Simulation summary

CGe2Si5 [No. 156], at a pressure of 3 GPa by r²SCAN => lattice parameter a 3.653 angstrom, c lattice constant 12.20 angstrom, D_calc 3.505 g/cm^3, ⟨d_NN⟩ 2.180 angstrom, shortest center-to-vertex distance in the C coordination polyhedron 1.908 angstrom, d_max from C to its first coordination shell 1.908 angstrom